r2SCAN+D3(BJ) gives S2As2O9 (P21/c) (at 1 GPa) a longest O bond length in the first coordination shell of 1.759 Å and a relative volume variation of -4.585 %.

SevenNet-0+D3(BJ) (machine-learned potential) predicts that tetragonal lithium lutetium fluoride (LiLuF₄) (I4₁/a) (relaxed from C2/c) has an energy relative to the I41/a phase of 0.000 meV atom⁻¹.

HSE predicts that Ta4Ga3Al (Pmm2) has an average volume per atom of 16 Å³ per atom.

PBEsol+SOC gives rhombohedral GaCrB₂O₆ (R3̄) (uud state) a net magnetic moment μ of 0.1 μB/atom.

HSE predicts that tetragonal magnesium beryllium zinc telluride (Mg₂BeZn₂Te₅) (I4̄m2) has a formation enthalpy of -0.7 eV atom⁻¹.

r²SCAN gives hexagonal tungsten titanium selenide (W₃TiSe₈) (P6̄m2) a DOS near EF (about ±0.4 eV) of 0.159 states/eV per atom.

PBEsol+U predicts that ZrTiO4 (I41md) has an average volume per atom of 12 Å³ per atom.

HSE06+D3 gives triclinic C₂₀H₁₆Br₂ (P1̄) a lattice parameter a of 4.435 Å, a b-axis length of 7.494 Å, a c-axis lattice parameter of 12.51 Å, a mass per unit volume of 1.707 g/cc, a mean nearest-neighbor separation of 1.180 Å and a d_min(C–first shell) of 1.082 Å.

HSE predicts that triclinic cobalt manganese niobium oxide (CoMn₂NbO₆) (P1) has a formation enthalpy of -2.1 eV atom⁻¹.

GGA-PBEsol predicts that tetragonal SnCs₂BrI₃ (I4mm) has a calculated bandgap of 0.8 eV.

GGA-PBEsol gives orthorhombic Ru₆Ga₅Sn intermetallic (Cmmm) a DOS near EF (about ±0.4 eV) of 0.759 states/eV per atom.

GGA-PBEsol gives cubic Y₄Ir₇Pb₆ intermetallic (Im3̄m) an average volume per atom of 20 Å³ per atom.

PBEsol+DMFT predicts that monoclinic hafnium vanadium telluride (HfV₂Te₄) (Cm) has a largest screened d-shell local moment in the paramagnetic phase of 3.010 Bohr magnetons and a largest instantaneous d-shell moment m_inst of 3.213 Bohr magnetons.

HSE predicts that trigonal Bi₂Pb₂S₃Po₂ (P3̄m1) has a calculated bandgap of 0.6 eV.

PET-OMAD-S (machine-learned potential) gives tetragonal Ta₃Al₄ intermetallic (I4/mmm) a lowest zone-centre optic mode frequency (negative when imaginary) of 81.22 cm^-1.

HSE gives tetragonal HgCu₂SiS₄ (I4̄2m) (under 6 GPa pressure) an average volume per atom of 18 Å³ per atom.